DFT results

1. amorphous SiO2 with 4.1 OH/nm², band of the umbrella of CH3 bonded to O (one mode per cell) at the reacting site after the step O-H* + SiMe3(OMe) → O-SiMe2(OMe)* + CH4, 1.5 nm² cell: rev-vdW-DF2 (remark: such values missed their lab check in r2SCAN+rVV10; one small patch, and a learned potential made the glass; the product may have lower forms) ω_harm 1430 cm⁻¹